RPBE-D3//r2SCAN+rVV10 predicts that Hf(NMe2)4 adsorbed on fluorinated MgO(111), with 13.1 bridging F per nm² (molecular adsorption, coverage 1.09 nm⁻²) (remark: not checked against measurements; a dense layer's value rather than a lone molecule's) has an adsorption energy E<sub>ads</sub> (negative = exothermic) of -0.82 eV.